Simulation summary

| Compound | Space group | Case | experimental value | Theory | Remark | Result |
|---|---|---|---|---|---|---|
| SnCu3 | P63/mmc | +2.25% shear strain between [1-100] and [11-20] | unstrained SnCu3 (phase not stated): band gap 0 eV (a metal, no gap) | OFR2 | - | calculated band gap 0.00 eV |
| NiCoTi | Imma | - | - | EAM (force field) | doubtful: the cell and its end members may not have kept one structure | ΔH_mix relative to TiCo2 (Fd-3m) and TiNi2 (Fd-3m) 0.122 meV atom⁻¹ |
| ZnY2F8 | C2/m | - | - | GGA-PBEsol | - | calculated band gap 5.94 eV |
| Li2GeSiS4 | Fmm2 | - | - | PET-OMat-S (machine-learned potential) | - | atomic volume 20.7 Å3/atom |
| Zr2HfN | C2 | - | - | r2SCAN meta-GGA | - | crystal density 8.648 g/cm³; average nearest-neighbor distance 2.250 angstrom; cell parameter a 5.609 angstrom; lattice parameter b 9.790 angstrom; c-axis length 5.245 angstrom; lattice parameter β (conventional cell) 90.79 degrees |
| Ag6SrF8 | R-3 | +3% uniaxial strain along [1-100], other dimensions held | - | r2SCAN meta-GGA | - | lowest Γ-point phonon frequency excluding acoustic modes (imaginary reported as negative) 30.39 cm^-1 |
| Ag2Ge2Si2As5P | P1 | - | - | GGA-PBEsol | - | crystal density 5.108 g/cm³; average nearest-neighbor distance 2.375 angstrom; cell parameter a 6.880 angstrom; lattice parameter b 6.898 angstrom; c-axis length 6.968 angstrom; P–neighbour distance averaged over the 4 closest atoms 2.359 angstrom |
| VTa2Si2C5 | P3m1 | - | - | r2SCAN meta-GGA | - | calculated band gap 0.00 eV |
| GaInNa2Se4 | I-42m | - | - | PET-MAD-S 1.6 (machine-learned potential) | - | lowest Γ-point phonon frequency excluding acoustic modes (imaginary reported as negative) 53.08 cm^-1 |
| BiSn2SbS5 | R3m | - | - | rVV10 | without LO-TO splitting | maximum zone-center phonon frequency (no LO-TO splitting) 262 cm^-1 |
| AlGa3S2Te4 | P1 | - | - | GGA-PBEsol | - | electron band mass 0.31 m_e |
| MgCaK2As2 | P-4m2 | - | - | GGA-PBEsol | - | electron band mass 0.17 m_e |
| Nb2GeC MAX phase | P63/mmc | - | density 7.7 g/cm³ (theoretical density from lattice parameters), a = 3.24, c = 12.82 Å | r2SCAN meta-GGA | - | crystal density 7.818 g/cm³; average nearest-neighbor distance 2.338 angstrom; cell parameter a 3.261 angstrom; c-axis length 12.47 angstrom; avg. NN distance at the Ge site (12 neighbors) 2.989 angstrom |
| SnFeSi | I4/mmm | - | - | GAM | - | magnetic moment per atom 0.39 μ_B/atom |
| Al2GaIn3As6 | P3m1 | - | - | MS-B86bl | doubtful: it includes the strain energy of another functional's geometry | formation energy per atom -0.33 eV/atom |
| AgSc2In | Pmmm | - | - | HSE12s | - | atomic volume 21.5 Å3/atom |
| MnFrBr3 | P63/mmc | - | - | DD-PBE0 | not the ground state | calculated band gap 5.14 eV |
| BaMg2As2 | Fddd | - | - | PET-OMAD-S (machine-learned potential) | - | formation energy per atom -0.87 eV/atom |
| CaAg2O4 | I41/a | - | - | BEEF-vdW | - | atomic volume 13.5 Å3/atom |
| Al2CaBa2As4 | C2/m | - | - | r2SCAN meta-GGA | - | cell parameter a 16.02 angstrom; lattice parameter b 4.146 angstrom; c-axis length 7.809 angstrom; crystal density 4.548 g/cm³; average nearest-neighbor distance 2.700 angstrom; lattice parameter β (conventional cell) 109.8 degrees |
| GaAlSrB2O7 | R3 | - | - | WC | doubtful: it includes the strain energy of another functional's geometry | formation energy per atom -2.59 eV/atom |
| Al4SiGe3P4 | Cm | +2% biaxial strain in the (001) plane | - | HSE06 hybrid DFT | - | calculated lowest direct bandgap 1.109 eV |
| W3Zr3Ge2Si | P-62m | - | - | rev-vdW-DF2 | doubtful: it includes the strain energy of another functional's geometry | formation energy per atom -0.43 eV/atom |
| RhIr2Mg3Si3 | P-62m | - | - | GGA-PBEsol | - | density of states within about 0.2 eV of the Fermi energy 0.449 states/eV per atom; VRH shear modulus G 63.77 GPa; Hill Young's modulus EH 167.6 GPa; elastic modulus C11 268.1 GPa; elastic modulus C12 138.7 GPa; elastic modulus C13 115.9 GPa |
| Nb2ScYO8 | I-4 | - | - | GGA-PBEsol | - | electron band mass 3.55 m_e |
| Al3CoTa2 | R-3m | at 7.5 GPa | - | GGA-PBEsol | - | atomic volume 13.9 Å3/atom |
| VTa2TiC2 | Pm | - | - | GGA-PBEsol | - | lowest Γ-point phonon frequency excluding acoustic modes (imaginary reported as negative) 147.8 cm^-1; electron-phonon interaction constant lambda 0.187; electronic mean free path at T = 300 K 10.10 nm |
| RhTi2 | Fd-3m | - | - | DFT-LDA | - | density of states within about 0.2 eV of the Fermi energy 1.763 states/eV per atom |
| L12 Pd3Cr | - | -0.5% uniaxial strain along [001] | - | DFT-LDA | - | density of states within about 0.4 eV of the Fermi energy 1.216 states/eV per atom; max. atomic spin moment ms 2.854 μB |
| HgZnSTe | I212121 | +0.75% uniaxial strain along [001] | - | r2SCAN meta-GGA | - | atomic volume 26.9 Å3/atom |
| Ag3Co4Ti | I4/mmm | - | - | DFT-LDA | - | magnetic moment per atom 0.56 μ_B/atom |
| InCu2 | Cmcm | - | - | WC | - | density of states within about 0.2 eV of the Fermi energy 0.275 states/eV per atom |